Simulation summary

[DFT (PBEsol)] TiIn₂MgN₄ (P6̄m2): CBM effective mass = 0.79 m0